{"formula": "ordered AgInSe0.5S0.5Te", "sg": "C2", "xc": "r2SCAN+D3(BJ)", "remark": "doubtful: it includes the strain energy of another functional's geometry", "energy of mixing from AgInSeTe and AgInSTe in the I212121 structure [meV/atom]": -0.594}